Calculated properties

Calculations on TbFe₆Ga₆ (#71) with r²SCAN yield a bulk modulus of 125 GPa.